DFT results

Within r2SCAN, ordered Mg0.5Zn0.5SiO3 in I222 is found to have a static dielectric constant of 4.9.
AlGa5P4As2 in P3m1 (-2% uniaxial strain along [11-20]) was studied in WC, where its calculated band gap equals 0.16 eV.
BNbO4 in F-43m was studied in BLYP (remark: without LO-TO splitting), where its highest zone-center phonon equals 1080 cm-1.
Ni3W4 in P6/mmm was studied in PET-OMat-S (machine-learned potential), where its shear modulus (Hill average) equals 108.3 GPa, its Young's modulus (Hill average) equals 285.7 GPa, its elastic constant C11 equals 429.9 GPa, its elastic constant C12 equals 226.9 GPa, its elastic constant C13 equals 132.6 GPa and its elastic constant C33 equals 526.7 GPa.
Within PBEsol, PtHfSi in P-62m is found to have a bulk modulus of 205 GPa.
Within PBEsol, Pb7S5SeTe in R3m is found to have a lowest optical phonon at the zone centre (negative if imaginary) of 24.85 cm⁻¹.
cesium niobate in R3m was studied in LDA (VWN) (remark: doubtful), where its hole mass (harmonic mean over directions) equals 2.391 m_e.
Au2AgLi3At6 in P31m was studied in PET-MAD-S 1.6 (machine-learned potential), where its volume equals 37.6 Å³/atom.